Relaxed structures from a DFT study of interstitial H near the interface of Hf0.5Zr0.5O2/SiO2 on Si(001)

They can include metastable forms and reference structures, such as a clean host or a free molecule. Learned potentials proposed many of the starting structures, and made any amorphous part.

A periodic cell (H5Hf17O130Si122Zr16, charge +1), relaxed in r2SCAN:
290
Lattice="10.8885 0 0 0 10.8885 0 1.0861 -0.355 38.0228" pbc="T T T"
O 2.862 2.735 0.131
O 8.328 8.114 0.192
Si 4.036 3.865 0.306
Si 9.465 9.276 0.284
Si 1.605 1.736 0.436
Si 2.01 7.051 0.412
Si 4.109 9.382 0.406
Si 7.216 6.972 0.518
Si 7.522 1.807 0.586
Si 9.195 3.586 0.605
Si 2.845 0.053 1.609
Si 0.251 8.16 1.556
Si 8.495 0.03 1.727
Si 5.685 2.793 1.658
Si 3.043 5.47 1.743
Si 5.643 8.205 1.74
Si 8.33 5.391 1.806
Si 0.115 2.778 1.857
Si 4.284 1.385 2.973
Si 9.799 6.804 3.005
Si 1.546 9.544 2.999
Si 7.042 9.582 3.047
Si 1.57 4.167 3.078
Si 4.362 6.817 3.134
Si 9.8 1.307 3.196
Si 6.942 4.114 3.16
Si 5.642 0.04 4.38
Si 2.942 2.747 4.372
Si 8.364 2.718 4.437
Si 0.229 5.503 4.444
Si 2.928 8.203 4.383
Si 8.415 8.179 4.366
Si 0.276 -0.037 4.49
Si 5.665 5.48 4.533
Si 1.622 1.386 5.784
Si 6.995 1.377 5.773
Si 4.265 4.094 5.791
Si 9.746 4.105 5.77
Si 1.585 6.862 5.776
Si 7.074 6.851 5.801
Si 9.751 9.514 5.784
Si 4.299 9.557 5.757
Si 8.38 0.014 7.099
Si 0.229 2.744 7.121
Si 5.651 2.745 7.124
Si 2.929 5.489 7.121
Si 5.677 8.207 7.128
Si 2.967 0.032 7.15
Si 8.409 5.465 7.155
Si 0.221 8.177 7.15
Si 4.332 1.393 8.508
Si 9.73 1.38 8.462
Si 1.578 4.135 8.472
Si 7.009 4.1 8.481
Si 4.31 6.826 8.48
Si 9.761 6.827 8.521
Si 1.585 9.544 8.486
Si 7.047 9.564 8.485
Si 5.715 0.039 9.847
Si 11.071 -0.004 9.81
Si 8.357 2.728 9.831
Si 2.974 2.807 9.81
Si 5.666 5.466 9.847
Si 2.966 8.198 9.842
Si 11.117 5.465 9.862
Si 8.384 8.197 9.857
Si 1.58 1.405 11.038
Si 9.691 4.116 11.162
Si 1.599 6.839 11.2
Si 7.008 6.84 11.205
Si 4.38 9.549 11.176
Si 9.719 9.556 11.246
Si 7.039 1.377 11.265
Si 4.332 4.123 11.251
Si 3 0.119 12.355
Si 11.065 2.682 12.379
Si 5.694 2.75 12.634
Si 2.981 5.531 12.581
Si 8.365 5.497 12.557
Si 5.7 8.193 12.622
Si 11.122 8.194 12.556
Si 8.338 -0.021 12.671
Si 1.523 4.062 13.659
Si 1.702 9.637 13.678
Si 4.294 1.338 13.907
Si 9.796 1.359 13.874
Si 9.749 6.851 13.934
Si 7.038 4.145 13.993
Si 4.275 6.914 14.035
Si 7.017 9.508 14.143
Si 2.616 2.541 15.006
Si 10.956 5.204 15.048
Si 0.572 0.212 15.073
Si 8.751 2.999 15.147
Si 3.303 8.79 15.152
Si 5.104 10.424 15.215
Si 5.879 5.763 15.302
Si 8.242 7.878 15.463
O 1.575 1.407 15.587
O 9.867 4.104 15.668
O 7.066 6.788 15.756
H 0.865 5.82 16.133
O 3.043 3.44 16.304
O 11.145 10.206 16.423
O 8.179 2.225 16.472
H 5.357 -0.045 16.625
O 2.494 8.658 16.609
O 5.205 5.355 16.734
O 8.866 8.121 16.985
Si 1.244 9.344 17.391
Si 2.585 3.441 17.849
Si 7.902 2.69 17.988
O 6.471 3.45 18.001
O 1.075 4.045 18.033
O 9.992 5.918 17.971
Si 5.341 4.597 18.137
O 11.25 8.206 18.12
Si 9.799 7.511 18.166
O 2.611 1.914 18.346
O 9.239 3.484 18.489
O 3.829 4.189 18.606
Si 10.503 4.513 18.603
O 1.833 10.293 18.552
O 7.654 1.418 18.922
Si 1.998 0.804 19.309
O 5.952 5.524 19.329
O 9.159 7.764 19.671
O 11.447 1.399 19.836
O 6.806 10.075 19.976
O 10.738 4.742 20.19
Si 7.645 0.556 20.268
O 9.224 0.247 20.594
O 2.941 0.584 20.589
Si 6.357 5.159 20.854
Si 10.496 1.081 21.084
O 7.831 4.589 21.185
Hf 6.103 8.733 21.203
Si 9.323 7.993 21.265
O 5.258 4.121 21.488
O 7.127 1.316 21.588
O 6.298 6.629 21.558
O 3.322 5.842 21.693
O 10.372 9.06 21.747
Zr 9.774 4.496 21.827
O 10.071 2.41 21.994
O 4.22 8.336 21.954
O 7.917 8.449 22
O 2.712 3.281 22.139
O 9.492 6.603 22.14
Si 3.86 4.407 22.22
O 1.64 7.823 22.162
O 11.386 0.417 22.294
Hf 2.859 1.154 22.45
Si 3.086 7.26 22.402
O 5.881 10.029 22.64
O 4.66 1.507 23.031
O 11.318 4.815 23.208
Zr 0.787 9.322 23.191
Zr 7.62 6.634 23.331
Hf 6.478 0.947 23.423
O 2.724 10.135 23.376
O 1.637 1.904 23.938
O 3.858 4.603 23.887
O 6.437 5.057 23.884
Hf 10.442 1.653 24.037
O 8.862 4.889 23.955
O 3.383 7.252 24.075
Zr 4.553 9.235 24.055
O 8.394 1.971 24.161
O 5.941 7.646 24.177
Hf 1.884 3.901 24.272
O 11.497 7.905 24.707
O 10.666 -0.178 24.78
Zr 10.436 6.062 24.768
O 8.743 7.449 24.828
H 2.717 1.082 25.033
O 6.066 10.379 25.038
Zr 7.474 3.672 25.054
Hf 5.041 6.008 25.066
O 6.131 2.08 25.17
O 10.963 3.154 25.363
O 3.545 0.766 25.451
O 1.413 5.572 25.507
O 3.658 8.939 25.995
O 2.673 3.195 26.07
O 5.545 4.263 26.124
Hf 2.15 7.414 26.058
Zr 4.525 2.479 26.368
O 6.735 6.314 26.419
O 3.761 6.209 26.613
O 8.614 9.7 26.585
O 9.807 6.012 26.674
Hf 8.333 7.54 26.845
Zr 6.745 10.504 26.901
Hf 10.492 10.472 26.853
O 1.447 0.819 27.016
O 7.934 3.682 26.989
O 1.234 9.15 26.988
O 9.929 1.492 27.119
Zr 2.995 10.471 27.13
Hf 0.894 2.759 27.262
O 4.844 0.679 27.534
O 6.487 8.724 27.718
Zr 6.487 4.895 27.981
O 1.813 6.904 28.119
O 7.334 1.076 28.2
O 9.908 7.899 28.203
O 4.97 3.289 28.314
O 10.37 3.925 28.296
Hf 8.858 2.498 28.484
O 2.258 3.773 28.458
Zr 3.229 5.555 28.589
O 8.014 6.118 28.639
Hf 9.944 5.854 28.891
O 10.57 10.355 28.948
O 5.171 6.292 28.98
Zr 11.638 8.526 29.116
O 2.765 9.655 29.052
Zr 5.698 1.674 29.407
O 0.902 1.882 29.484
O 7.266 3.417 29.52
Hf 5.766 8.214 29.56
O 5.472 10.409 29.875
O 3.736 1.428 29.974
Hf 2.375 2.923 30.335
O 11.082 6.902 30.252
O 9.226 1.855 30.372
O 2.958 5.073 30.488
O 7.374 8.091 30.535
Zr 10.862 0.492 30.712
Hf 3.619 10.318 30.69
O 9.539 4.669 30.831
O 4.396 8.405 31.021
O 11.72 9.359 31.025
O 5.816 2.497 31.374
Zr 7.908 3.251 31.541
O 1.977 0.834 31.715
O 1.043 3.678 31.735
Si 10.569 4.492 32.059
Si 7.709 8.371 32.095
O 3.472 3.323 32.207
O 7.054 4.961 32.175
Hf 11.158 7.842 32.295
O 9.878 0.138 32.438
O 2.387 7.196 32.394
O 9.169 7.812 32.356
O 7.484 9.938 32.391
Zr 2.506 5.158 32.609
O 7.764 1.688 32.736
Si 4.817 2.572 32.661
O 11.216 5.79 32.753
O 3.204 9.811 32.814
O 6.487 7.599 32.934
O 4.274 1.074 33.016
Si 8.388 0.238 33.053
Si 2.748 0.455 33.123
O 4.721 5.933 33.096
Hf 4.05 7.926 33.123
O 9.743 3.574 33.152
Si 6.369 5.934 33.24
O 5.436 3.313 33.967
O 11.196 8.721 34.055
O 1.918 0.757 34.432
O 2.42 5.199 34.558
O 7.191 5.804 34.632
O 8.204 0.048 34.663
Si 9.971 3.422 34.826
O 3.391 7.61 34.955
O 11.499 2.867 35.145
O 8.769 2.494 35.331
O 9.249 7.46 35.342
O 3.471 2.543 35.415
O 9.641 4.901 35.368
Si 5.098 2.805 35.504
Si 10.739 8.144 35.489
O 6.177 1.573 35.648
Si 1.945 1.949 35.552
Si 8.493 6.047 35.592
Si 2.416 6.45 35.592
Si 7.787 1.238 35.681
O 11.797 6.975 35.851
O 5.43 3.836 36.716
O 10.804 9.244 36.703
O 1.861 1.27 37.013
O 2.851 5.878 37.04
O 7.88 5.981 37.087
O 8.162 0.786 37.168
H 5.835 9.588 37.207
H 10.756 3.648 37.292
O 4.112 7.887 37.958

A periodic cell (H5Hf17O130Si122Zr16, charge +1), relaxed in r2SCAN:
290
Lattice="10.8885 0 0 0 10.8885 0 1.0861 -0.355 38.0228" pbc="T T T"
O 2.858 2.739 0.111
O 8.329 8.121 0.175
Si 4.036 3.864 0.285
Si 9.466 9.283 0.269
Si 1.598 1.743 0.41
Si 2.012 7.065 0.393
Si 4.111 9.398 0.415
Si 7.215 6.98 0.499
Si 7.521 1.815 0.571
Si 9.19 3.593 0.6
Si 0.248 8.164 1.549
Si 2.834 0.063 1.609
Si 5.679 2.792 1.65
Si 8.488 0.033 1.716
Si 3.038 5.472 1.724
Si 5.642 8.206 1.738
Si 0.111 2.778 1.846
Si 8.32 5.397 1.799
Si 4.277 1.389 2.975
Si 9.793 6.807 3.003
Si 1.539 9.546 3.002
Si 7.04 9.583 3.048
Si 1.568 4.167 3.072
Si 4.354 6.815 3.129
Si 9.793 1.308 3.191
Si 6.934 4.115 3.158
Si 5.635 0.038 4.385
Si 2.936 2.749 4.378
Si 8.357 2.717 4.44
Si 0.223 5.501 4.444
Si 2.921 8.201 4.387
Si 8.41 8.179 4.372
Si 0.264 -0.037 4.495
Si 5.655 5.478 4.536
Si 1.614 1.385 5.793
Si 6.988 1.374 5.784
Si 4.258 4.093 5.804
Si 9.74 4.103 5.778
Si 7.065 6.848 5.809
Si 1.577 6.857 5.785
Si 9.742 9.511 5.798
Si 4.292 9.554 5.767
Si 8.368 0.009 7.118
Si 0.221 2.74 7.137
Si 5.643 2.741 7.142
Si 2.918 5.483 7.139
Si 5.668 8.203 7.143
Si 2.958 0.029 7.165
Si 8.4 5.462 7.168
Si 0.213 8.171 7.167
Si 4.322 1.39 8.53
Si 9.723 1.373 8.483
Si 1.569 4.127 8.499
Si 7.005 4.094 8.504
Si 4.301 6.821 8.499
Si 9.751 6.82 8.544
Si 1.576 9.54 8.506
Si 7.034 9.559 8.511
Si 11.062 -0.01 9.838
Si 2.961 2.795 9.845
Si 5.7 0.036 9.878
Si 8.353 2.719 9.859
Si 5.655 5.457 9.87
Si 11.105 5.455 9.894
Si 2.956 8.191 9.865
Si 8.374 8.189 9.887
Si 1.568 1.391 11.084
Si 9.689 4.096 11.205
Si 1.591 6.832 11.23
Si 6.995 6.828 11.233
Si 4.358 9.546 11.209
Si 7.033 1.37 11.297
Si 4.323 4.116 11.283
Si 9.712 9.549 11.279
Si 2.972 0.097 12.415
Si 11.064 2.667 12.443
Si 2.97 5.525 12.618
Si 8.346 5.475 12.588
Si 5.685 8.191 12.645
Si 11.115 8.185 12.594
Si 8.335 -0.026 12.71
Si 5.684 2.74 12.671
Si 1.531 4.052 13.723
Si 1.674 9.618 13.764
Si 4.286 1.322 13.945
Si 9.791 1.337 13.945
Si 7.022 4.133 14.043
Si 9.737 6.828 13.952
Si 4.26 6.925 14.065
Si 7.004 9.495 14.169
Si 2.627 2.526 15.073
Si 10.943 5.193 15.089
Si 0.566 0.198 15.181
Si 8.737 2.985 15.205
Si 3.286 8.78 15.235
Si 5.859 5.775 15.329
Si 5.097 10.411 15.259
Si 8.239 7.861 15.475
O 1.575 1.402 15.639
O 9.853 4.096 15.717
O 7.062 6.778 15.8
H 0.847 5.821 16.172
O 3.058 3.349 16.415
O 8.176 2.212 16.539
O 11.205 10.261 16.588
H 5.369 -0.046 16.662
O 5.125 5.407 16.744
O 2.495 8.653 16.708
O 8.905 8.127 16.972
Si 1.289 9.366 17.544
Si 7.854 2.728 18.031
Si 2.579 3.398 17.953
O 6.452 3.534 17.955
O 10.017 5.937 18.003
O 1.052 3.987 18.085
Si 5.296 4.647 18.144
Si 9.785 7.531 18.201
O 11.227 8.26 18.252
O 9.204 3.501 18.546
O 2.662 1.915 18.574
Si 10.49 4.516 18.636
O 3.804 4.224 18.657
O 1.971 10.261 18.718
O 7.488 1.502 18.998
O 5.916 5.57 19.332
Si 2.057 0.773 19.516
O 9.015 7.764 19.651
O 11.438 1.279 19.895
O 6.655 10.094 20.015
O 10.728 4.773 20.219
Si 7.528 0.564 20.291
O 9.116 0.257 20.533
Si 6.331 5.196 20.847
O 2.922 0.616 20.878
Si 10.402 1.04 21.081
O 7.792 4.584 21.164
Si 9.191 8.021 21.24
Hf 5.972 8.803 21.308
O 5.237 4.151 21.487
O 6.306 6.674 21.544
O 10.34 9.01 21.632
O 7.044 1.243 21.672
O 3.217 5.755 21.739
Zr 9.726 4.495 21.823
O 10.036 2.424 21.93
O 4.121 8.242 21.971
O 7.827 8.574 22.048
O 9.35 6.624 22.114
O 2.785 3.142 22.247
O 1.518 7.69 22.22
Si 3.847 4.356 22.254
O 11.118 0.336 22.369
Si 2.988 7.184 22.44
O 5.395 10.272 22.597
Hf 3.118 1.042 22.782
O 11.291 4.786 23.208
Zr 0.669 9.249 23.17
Zr 7.567 6.629 23.346
O 2.575 9.983 23.339
Hf 6.56 0.863 23.554
O 4.852 1.922 23.616
O 1.631 1.769 23.928
O 3.82 4.58 23.918
O 6.439 5.005 23.861
Hf 10.405 1.581 23.966
O 8.395 1.975 24.036
O 8.844 4.882 23.978
O 3.314 7.2 24.117
O 5.862 7.604 24.111
Zr 4.445 9.195 24.154
Hf 1.83 3.828 24.266
O 10.576 -0.232 24.781
Zr 10.407 6.04 24.785
O 8.703 7.462 24.829
O 11.459 7.852 24.756
O 6.252 10.152 24.909
Hf 5.024 5.923 25.04
Zr 7.505 3.625 25.064
O 3.729 0.289 25.172
O 10.969 3.064 25.333
O 1.368 5.477 25.543
H 1.666 1.028 25.635
O 6.56 1.682 25.575
Zr 4.53 2.212 25.797
O 2.699 3.041 26.021
O 5.579 4.024 25.993
Hf 2.143 7.309 26.071
O 3.759 8.73 26.129
O 6.693 6.266 26.367
O 1.497 0.819 26.591
O 3.753 6.027 26.573
O 8.585 9.746 26.561
O 9.764 6.004 26.667
Zr 6.78 -0.24 26.803
Hf 8.272 7.581 26.827
Hf 10.458 10.382 26.829
O 1.296 9.171 26.927
O 7.995 3.746 26.97
Zr 3.096 10.38 27.003
O 9.985 1.433 27.163
Hf 0.906 2.801 27.29
O 4.729 0.872 27.425
O 6.493 8.804 27.625
Zr 6.491 4.92 27.955
O 1.92 6.931 28.121
O 9.964 7.972 28.063
O 7.299 1.129 28.237
O 10.372 3.943 28.259
O 2.213 3.865 28.416
Hf 8.864 2.491 28.45
O 4.895 3.657 28.516
Zr 3.372 5.537 28.596
O 8.007 6.206 28.606
Hf 9.932 5.887 28.831
O 5.237 6.418 28.928
O 10.65 10.367 28.907
O 2.772 9.742 28.984
Zr 11.705 8.534 29.07
O 1.018 1.838 29.288
Zr 5.626 1.888 29.292
O 7.302 3.464 29.476
Hf 5.81 8.338 29.489
O 5.445 10.48 29.734
O 3.752 1.509 29.971
O 11.053 6.945 30.183
O 9.329 1.912 30.326
Hf 2.388 2.985 30.27
O 2.956 5.104 30.481
O 7.422 8.204 30.467
Hf 3.653 10.376 30.625
Zr 10.915 0.512 30.659
O 9.534 4.708 30.785
O 4.43 8.478 30.972
O 11.759 9.37 30.981
O 5.836 2.54 31.329
Zr 7.921 3.282 31.502
O 1.966 0.878 31.661
O 1.025 3.672 31.653
Si 10.575 4.514 32
Si 7.727 8.407 32.043
O 3.475 3.352 32.168
O 7.068 4.975 32.154
O 9.892 0.122 32.349
O 2.399 7.223 32.341
O 9.18 7.831 32.314
Hf 11.168 7.873 32.254
O 7.485 9.96 32.392
Si 4.826 2.601 32.609
Zr 2.516 5.182 32.58
O 7.806 1.707 32.677
O 11.242 5.808 32.684
O 3.195 9.845 32.76
O 4.276 1.099 32.944
O 6.5 7.616 32.854
Si 8.419 0.257 33.008
Si 2.747 0.488 33.067
O 9.757 3.612 33.113
O 4.729 5.964 33.055
Hf 4.056 7.964 33.06
Si 6.377 5.966 33.2
O 5.441 3.326 33.928
O 11.196 8.743 34.02
O 1.922 0.796 34.379
O 2.433 5.233 34.528
O 8.27 0.093 34.624
O 7.194 5.851 34.598
Si 9.986 3.462 34.789
O 3.405 7.646 34.903
O 11.512 2.902 35.113
O 8.78 2.54 35.298
O 9.651 4.942 35.328
O 9.255 7.493 35.319
O 3.487 2.552 35.383
Si 1.955 1.972 35.517
Si 5.114 2.813 35.466
Si 10.747 8.171 35.461
Si 7.817 1.269 35.644
O 6.203 1.586 35.595
Si 8.497 6.08 35.563
Si 2.436 6.49 35.556
O 11.814 7.008 35.814
O 5.442 3.828 36.694
O 10.809 9.258 36.688
O 1.865 1.289 36.977
O 2.867 5.916 37.005
O 8.181 0.818 37.135
O 7.888 5.999 37.06
H 5.843 9.612 37.222
H 10.745 3.651 37.281
O 4.114 7.906 37.956

A periodic cell (H5Hf17O130Si122Zr16, charge +1), relaxed in r2SCAN:
290
Lattice="10.8885 0 0 0 10.8885 0 1.0861 -0.355 38.0228" pbc="T T T"
O 2.854 2.737 0.128
O 8.324 8.118 0.185
Si 4.029 3.867 0.302
Si 9.461 9.281 0.271
Si 1.597 1.739 0.43
Si 2.007 7.061 0.397
Si 4.107 9.392 0.407
Si 7.21 6.979 0.514
Si 7.515 1.813 0.579
Si 9.189 3.592 0.602
Si 0.248 8.167 1.548
Si 2.839 0.06 1.609
Si 8.491 0.035 1.719
Si 5.68 2.799 1.657
Si 3.036 5.477 1.734
Si 5.64 8.212 1.741
Si 8.325 5.397 1.803
Si 0.109 2.783 1.854
Si 4.28 1.391 2.974
Si 9.797 6.811 3.001
Si 1.542 9.548 2.999
Si 7.041 9.589 3.046
Si 1.567 4.173 3.076
Si 4.356 6.821 3.131
Si 9.795 1.312 3.194
Si 6.938 4.119 3.16
Si 5.641 0.046 4.382
Si 8.362 2.724 4.439
Si 2.94 2.755 4.373
Si 0.228 5.511 4.443
Si 2.926 8.209 4.384
Si 8.415 8.186 4.367
Si 0.272 -0.031 4.491
Si 5.662 5.487 4.534
Si 1.621 1.393 5.786
Si 6.994 1.383 5.778
Si 4.264 4.1 5.795
Si 9.746 4.111 5.772
Si 1.584 6.867 5.78
Si 7.073 6.857 5.803
Si 9.749 9.52 5.789
Si 4.298 9.563 5.76
Si 8.379 0.021 7.106
Si 0.231 2.752 7.126
Si 5.652 2.753 7.131
Si 2.929 5.495 7.128
Si 5.678 8.214 7.132
Si 2.968 0.04 7.155
Si 8.41 5.473 7.159
Si 0.222 8.184 7.156
Si 4.333 1.402 8.517
Si 9.733 1.386 8.469
Si 1.58 4.14 8.482
Si 7.014 4.107 8.489
Si 4.312 6.833 8.486
Si 9.763 6.833 8.53
Si 1.587 9.552 8.492
Si 7.047 9.571 8.495
Si 11.075 0.005 9.82
Si 8.364 2.735 9.841
Si 2.976 2.812 9.825
Si 2.97 8.206 9.849
Si 5.716 0.05 9.859
Si 5.669 5.474 9.854
Si 11.121 5.472 9.874
Si 8.388 8.206 9.868
Si 1.583 1.409 11.058
Si 9.701 4.117 11.178
Si 1.605 6.849 11.211
Si 7.012 6.846 11.213
Si 4.379 9.56 11.188
Si 7.048 1.385 11.277
Si 4.338 4.132 11.262
Si 9.726 9.565 11.259
Si 2.996 0.12 12.382
Si 11.075 2.686 12.408
Si 5.702 2.759 12.645
Si 2.988 5.543 12.593
Si 8.37 5.501 12.564
Si 5.706 8.209 12.627
Si 11.131 8.205 12.572
Si 8.351 -0.01 12.688
Si 1.54 4.071 13.683
Si 1.7 9.641 13.722
Si 4.305 1.343 13.918
Si 9.808 1.361 13.91
Si 9.757 6.854 13.938
Si 7.047 4.153 14.005
Si 4.282 6.937 14.041
Si 7.026 9.515 14.153
Si 2.639 2.55 15.029
Si 0.587 0.222 15.13
Si 10.965 5.213 15.061
Si 8.758 3.009 15.171
Si 3.312 8.8 15.19
Si 5.117 10.433 15.231
Si 5.891 5.786 15.296
Si 8.259 7.884 15.468
O 1.593 1.424 15.609
O 9.874 4.117 15.687
O 7.082 6.797 15.777
H 0.872 5.836 16.144
O 3.073 3.413 16.346
O 8.185 2.24 16.5
O 11.204 10.26 16.517
H 5.378 -0.028 16.637
O 5.179 5.383 16.709
O 2.519 8.674 16.659
O 8.909 8.14 16.977
Si 1.298 9.38 17.475
Si 2.608 3.436 17.888
Si 7.899 2.729 18.007
O 6.482 3.514 17.988
O 1.088 4.028 18.046
O 10.036 5.952 17.984
Si 5.336 4.645 18.119
Si 9.821 7.545 18.183
O 11.267 8.26 18.191
O 2.682 1.93 18.448
O 9.247 3.514 18.499
O 3.836 4.234 18.618
Si 10.523 4.532 18.604
O 1.946 10.295 18.642
O 7.608 1.483 18.965
O 5.946 5.596 19.293
Si 2.076 0.813 19.414
O 9.122 7.793 19.666
O 0.602 1.374 19.858
O 6.8 10.078 19.946
O 10.755 4.769 20.191
Si 7.643 0.554 20.265
O 9.232 0.252 20.532
O 2.978 0.629 20.739
Si 6.357 5.186 20.804
Si 10.495 1.075 21.07
O 7.816 4.566 21.104
Hf 6.075 8.753 21.181
Si 9.263 8.013 21.264
O 5.251 4.152 21.427
O 6.326 6.642 21.533
O 7.141 1.243 21.629
O 3.263 5.827 21.636
Zr 9.731 4.495 21.781
O 10.332 9.045 21.768
O 10.065 2.424 21.946
O 4.207 8.29 21.928
O 7.871 8.507 22.02
O 2.73 3.262 22.096
O 9.399 6.6 22.103
O 1.621 7.846 22.125
Si 3.852 4.409 22.159
O 11.309 0.396 22.319
Si 3.051 7.242 22.362
Hf 2.99 1.167 22.621
O 5.719 10.097 22.569
O 11.285 4.882 23.149
Zr 0.771 9.326 23.18
O 4.779 1.726 23.259
Zr 7.592 6.621 23.331
O 2.729 10.123 23.395
Hf 6.513 0.885 23.472
O 1.587 1.967 23.844
O 3.821 4.615 23.827
O 6.443 5.004 23.843
Hf 10.43 1.643 23.989
O 8.854 4.881 23.964
O 3.343 7.21 24.037
Zr 4.533 9.166 24.044
O 8.382 1.995 24.067
O 5.905 7.583 24.136
Hf 1.82 3.963 24.15
O 11.482 7.872 24.681
O 10.646 -0.171 24.773
Zr 10.393 6.059 24.794
O 8.708 7.443 24.837
Hf 5.017 5.935 25.019
O 6.099 10.231 24.966
Zr 7.498 3.639 25.051
O 10.939 3.157 25.324
O 3.592 0.762 25.487
O 6.428 1.765 25.517
H 2.53 2.094 25.545
O 1.393 5.523 25.496
O 2.627 3.006 25.95
O 5.553 4.13 25.99
Hf 2.137 7.395 26.022
O 3.646 8.865 25.966
Zr 4.671 2.291 26.345
O 6.691 6.271 26.39
O 3.733 6.101 26.562
O 8.617 9.71 26.561
O 9.782 6.017 26.69
Hf 10.488 10.499 26.841
Zr 6.778 10.567 26.833
Hf 8.281 7.559 26.855
O 1.204 9.155 26.928
O 1.399 0.844 27.016
O 7.944 3.714 26.983
Zr 2.986 10.49 27
O 9.883 1.521 27.117
Hf 0.811 2.771 27.273
O 4.878 0.588 27.599
O 6.492 8.762 27.69
Zr 6.455 4.875 27.944
O 1.816 6.929 28.077
O 9.868 7.909 28.199
O 7.346 1.047 28.265
O 5.011 3.217 28.251
O 10.337 3.946 28.312
O 2.281 3.76 28.364
Hf 8.818 2.503 28.511
Zr 3.204 5.572 28.564
O 7.956 6.13 28.623
Hf 9.891 5.874 28.902
O 5.139 6.295 28.934
O 10.557 10.367 28.94
O 2.742 9.665 28.982
Zr 11.633 8.544 29.077
Zr 5.688 1.627 29.437
O 0.871 1.914 29.461
O 7.251 3.439 29.526
Hf 5.734 8.239 29.52
O 5.441 10.405 29.932
O 3.71 1.434 29.965
O 11.08 6.917 30.222
Hf 2.361 2.938 30.297
O 9.225 1.88 30.39
O 2.913 5.053 30.45
O 7.329 8.101 30.514
Hf 3.548 10.303 30.645
Zr 10.853 0.504 30.703
O 9.513 4.693 30.832
O 4.337 8.383 30.971
O 11.747 9.368 30.995
O 5.802 2.5 31.381
Zr 7.889 3.264 31.548
O 1.952 0.848 31.702
O 1.025 3.684 31.714
Si 10.554 4.499 32.047
Si 7.687 8.379 32.069
O 3.457 3.334 32.181
O 7.04 4.971 32.178
O 9.153 7.824 32.308
Hf 11.147 7.852 32.265
O 9.863 0.122 32.415
O 2.366 7.195 32.371
O 7.467 9.943 32.381
Zr 2.487 5.161 32.595
O 7.76 1.69 32.733
Si 4.794 2.582 32.659
O 11.2 5.801 32.736
O 3.185 9.82 32.787
O 6.468 7.608 32.916
Si 8.377 0.237 33.043
O 4.249 1.093 33.03
Si 2.732 0.464 33.108
O 9.733 3.582 33.145
O 4.702 5.94 33.074
Hf 4.032 7.936 33.085
Si 6.348 5.947 33.234
O 5.413 3.329 33.963
O 11.175 8.721 34.032
O 1.9 0.762 34.419
O 2.406 5.204 34.541
O 7.167 5.822 34.629
O 8.2 0.051 34.655
Si 9.96 3.429 34.819
O 3.376 7.619 34.922
O 11.487 2.873 35.141
O 8.759 2.499 35.323
O 9.235 7.467 35.328
O 3.457 2.548 35.413
O 9.621 4.908 35.358
Si 1.933 1.95 35.544
Si 5.084 2.809 35.498
Si 10.726 8.148 35.47
O 6.167 1.579 35.632
Si 8.475 6.056 35.585
Si 2.407 6.462 35.57
Si 7.777 1.242 35.67
O 11.787 6.981 35.831
O 5.422 3.836 36.712
O 10.794 9.245 36.688
O 1.851 1.271 37.007
O 2.849 5.897 37.019
O 7.87 5.99 37.083
O 8.15 0.795 37.16
H 5.837 9.602 37.212
H 10.751 3.655 37.289
O 4.113 7.897 37.951
